r²SCAN gives a Ga atom (bonded to 5 O; 3.37 Å from the defect) at interstitial H (charge -1; as a hydroxyl; nearest metals Ga at 2.4 Å, Ga at 2.6 Å, Ga at 2.7 Å, Zn at 3.0 Å and Ga at 3.2 Å) in amorphous GaZnO_x (Ga/Zn = 5/1) (remark: such values missed their lab check; a learned potential made the glass; metals trap two of the electrons) a ⁷¹Ga QCC (C_Q) of 16.6 MHz and a ηQ of 0.84.